Task: estimate the scattering in proportion to the density of states in r²SCAN result for Zn₂GeS₄ (space group I4̄, tetragonal) (temperature: 300, doping: 19).
Answer: n-type Seebeck coefficient S (10¹⁹ cm⁻³, 300 K, DOS-proportional scattering) -91 uV/K and Seebeck coefficient at 300 K and a hole concentration of 10¹⁹ cm⁻³ (scattering rate proportional to the DOS) 349 uV/K

Task: estimate the scattering in proportion to the density of states in r²SCAN result for GaZnBS₄ (space group I4̄, tetragonal) (temperature: 300, doping: 19).
Answer: n-type Seebeck coefficient S (10¹⁹ cm⁻³, 300 K, DOS-proportional scattering) -168 uV/K and Seebeck coefficient at 300 K and a hole concentration of 10¹⁹ cm⁻³ (scattering rate proportional to the DOS) 319 uV/K

Task: estimate the scattering in proportion to the density of states in r²SCAN result for LiBiTe2 (space group R-3m) (temperature: 300, doping: 19).
Answer: n-type Seebeck coefficient S (10¹⁹ cm⁻³, 300 K, DOS-proportional scattering) -167 uV/K and Seebeck coefficient at 300 K and a hole concentration of 10¹⁹ cm⁻³ (scattering rate proportional to the DOS) 326 uV/K

Q: What does Boltzmann transport with scattering in proportion to the density of states (r²SCAN's bands fitted to HSE06's, with spin-orbit coupling) give for Pd₂ICl₃ (space group P1, triclinic) (temperature: 300, bands: hse06, doping: 19)?
A: The n-type Seebeck coefficient S (10¹⁹ cm⁻³, 300 K, DOS-proportional scattering) is -188 uV/K and the Seebeck coefficient at 300 K and a hole concentration of 10¹⁹ cm⁻³ (scattering rate proportional to the DOS) is 309 uV/K.

Task: estimate the scattering in proportion to the density of states in r²SCAN result for Li3CuS2 (space group P-4m2) (temperature: 300, doping: 19).
Answer: n-type Seebeck coefficient S (10¹⁹ cm⁻³, 300 K, DOS-proportional scattering) -121 uV/K and Seebeck coefficient at 300 K and a hole concentration of 10¹⁹ cm⁻³ (scattering rate proportional to the DOS) 339 uV/K

Task: estimate the Boltzmann transport with scattering in proportion to the density of states (r²SCAN's bands fitted to HSE06's, with spin-orbit coupling) result for CaO (space group P6₃/mmc, hexagonal) (temperature: 300, bands: hse06, doping: 19).
Answer: n-type Seebeck coefficient S (10¹⁹ cm⁻³, 300 K, DOS-proportional scattering) -309 uV/K and Seebeck coefficient at 300 K and a hole concentration of 10¹⁹ cm⁻³ (scattering rate proportional to the DOS) 239 uV/K